Relaxed structures from a DFT study of one N2 molecule in amorphous Nb2O5

They can include metastable forms, forms that only their symmetry keeps from distorting, and reference structures, such as a clean host or a free molecule. Many lattices were held, and may come from another functional. Learned potentials proposed many of the starting structures, and made any amorphous part.

A cell of the film with one added N2 (2 N, 30 Nb and 75 O atoms), relaxed in r2SCAN+rVV10:
107
Lattice="11.7653 0.346 0.4624 0.3379 11.7713 0.1932 0.4582 0.1955 11.7374" pbc="T T T"
O 2.08 7.283 0.252
O 4.222 9.078 0.532
O 4.443 5.988 0.874
O 6.828 7.819 0.948
Nb 3.719 10.805 0.949
O 4.219 2.155 1.076
O 8.621 5.254 1.15
O 2.648 4.112 1.167
Nb 3.377 7.607 1.539
Nb 4.459 4.12 1.733
O 8.719 0.893 1.79
O 2.17 0.338 1.908
O 11.764 12.01 1.941
O 11.449 7.383 1.96
O 8.936 7.754 2.038
Nb 2.273 2.238 2.07
O 2.401 9.51 2.169
O 4.859 11.055 2.432
O 7.187 3.426 2.664
Nb 0.93 10.555 2.714
O 0.624 2.553 2.848
O 5.02 7.734 2.806
Nb 7.125 8.217 2.814
O 7.191 10.052 2.751
Nb 8.374 4.898 3.009
O 2.287 7.074 2.989
Nb 8.29 1.861 3.22
O 3.5 2.884 3.234
O 9.674 3.238 3.221
O 4.797 5.062 3.338
O 11.25 9.691 3.351
O 6.419 1.111 3.506
O 7.14 6.221 3.466
Nb 10.414 7.961 3.471
O 10.061 5.728 3.663
Nb 6.126 11.222 3.919
O 1.038 5.002 4.156
Nb 11.274 4.197 4.264
O 8.717 8.386 4.377
O 1.115 11.197 4.399
Nb 5.116 6.546 4.502
O 8.792 0.784 4.669
Nb 1.523 6.715 4.76
O 6.223 8.278 4.769
O 8.167 4.308 5.048
O 11.418 7.538 4.973
O 3.471 6.833 5.22
O 4.654 11.452 5.153
O 7.33 10.609 5.355
O 1.459 8.681 5.489
O 10.916 3.635 5.828
O 5.896 5.735 6.004
Nb 7.648 8.579 6.202
Nb 0.834 10.233 6.222
O 10.817 10.855 6.464
Nb 8.876 11.595 6.526
Nb 7.611 5.009 6.591
O 1.34 6.092 6.647
O 8.29 6.807 6.631
O 2.277 11.524 6.807
Nb 4.085 11.795 6.888
O 6.429 3.3 7.045
O 9.437 1.301 7.246
O 8.707 9.734 7.21
O 7.118 0.629 7.264
O 4.091 1.72 7.38
O 6.227 8.447 7.446
O 3.692 4.556 7.606
O 8.622 4.058 7.912
O 3.63 7.307 7.913
O 4.783 10.502 7.945
Nb 8.056 2.239 8.145
O 0.849 9.75 8.106
Nb 4.87 3.294 8.191
Nb 2.264 5.906 8.212
Nb 4.71 8.571 8.657
O 1.617 4.224 9.12
O 5.89 4.929 9.086
O 6.334 2.222 9.349
O 1.311 6.885 9.455
O 3.253 9.412 9.619
O 0.589 0.174 9.667
O 8.876 1.958 9.777
Nb 1.528 10.1 9.844
N 7.638 9.862 9.935
O 4.049 2.942 10.02
O 5.436 7.673 10.103
O 3.637 5.515 10.337
N 8.235 9.064 10.424
Nb 5.789 5.814 10.658
O 7.652 6.24 10.72
Nb 2.454 4.162 10.757
Nb 5.599 1.958 11.145
O 10.536 7.377 11.299
O 9.881 11.271 11.319
O 5.088 12.03 11.345
Nb 0.775 0.892 11.426
Nb 0.679 7.053 11.419
Nb 9.191 1.14 11.49
O 0.998 5.186 11.523
O 12.361 9.402 11.452
O 2.47 11.12 11.56
O 10.895 2.101 11.684
O 1.953 2.371 11.715
O 7.232 1.431 11.787
O 5.988 4.119 11.768
Nb 8.832 7.072 11.969
